First-principles data

Within r²SCAN+D3(BJ), Nb4S3Se5 (P3m1) ([1-100] axis strained uniaxially by -1.2%) (remark: doubtful: two programs disagree under rVV10) is found to have a lattice constant c of 25.34 Å. Ti2N2O (I4/mmm) (on the lattice of Hf2N2O) was studied in r2SCAN, where its mean distance to the nearest neighbour equals 2.011 Å and its mean distance from the Ti site to its 5 nearest neighbours equals 2.095 Å. Within WC, GaAlB2As4 (Amm2) (remark: doubtful: it includes the strain energy of another functional's geometry) is found to have a formation energy of 0.00 eV per atom. Ca2ScTaO6 (Fm-3m) was studied in r2SCAN, where its mean electron effective mass equals 0.56 electron masses. Within PBEsol, RbKAg2Te2 (P-3m1) is found to have a volume of 32.1 Å³ per atom. Within r2SCAN, W5Au (Cmmm) (on the lattice of Ta5Au) is found to have a density of states within about 0.2 eV of the Fermi level of 0.545 states/eV per atom. LuGaO3 (R32) (at the lattice parameters of ScGaO3) was studied in HSE06, where its theoretical smallest direct gap equals 5.811 eV. MgHgSiGeAs4 (I-4) was studied in AM05, where its formation energy equals -0.13 eV per atom. Mg2C3 (C2/m) (+3% biaxial strain in the (100) plane) was studied in HSE06, where its lowest optical phonon at the zone centre (negative if imaginary) equals 204.9 cm⁻¹. Within HSE06, Sc3FeRh2 (P4/mmm) is found to have a density of states within about 0.2 eV of the Fermi level of 0.252 states/eV per atom, a spin polarisation near the Fermi level of 30.93 % and a largest spin moment on one atom of 2.557 μB. SnHg5Se5Te (P3m1) was studied in WC, where its density of states within about 0.4 eV of the Fermi level equals 0.337 states/eV per atom. rock-salt BaTe (Fm-3m) was studied in LDA, where its Poisson's ratio (Hill average) equals 0.271, its longitudinal speed of sound in a polycrystal equals 3.341 km/s, its transverse speed of sound in a polycrystal equals 1.874 km/s and its elastic Debye temperature equals 180.6 K.